{"compound": "orthorhombic CsSc3Te5", "space_group": "Pnma, No. 62", "method": "r2SCAN+rVV10", "shear modulus [GPa]": 19, "Young's modulus [GPa]": 48}